formula  case  functional  remark  adsorption energy with surface reaction, referenced to the gas-phase molecule (exothermic negative) [eV]
hexafluorobutadiene adsorbed on bare β-Si3N4(0001)  coverage 0.67 per nm², reacted: split into C2F3 (on N and Si), C2F2 (on N and Si) and F (on Si), 1 C-C and 1 C-F bonds opened  ωB97M-V//r²SCAN+rVV10  not checked against measurements; the surface is metastable, as it has a lower form; other products may be lower  -8.04